Task: estimate the PET-OMat-S (machine-learned potential) result for tetragonal intermetallic AgPtNiZn (I-4m2) (remark: without LO-TO splitting).
Answer: highest optical phonon frequency at Γ 206 cm-1

Task: estimate the DFT (r2SCAN) result for tetragonal As2 Mg4 Na1 P1 (P4/mmm).
Answer: average volume per atom 23.5 Å3/atom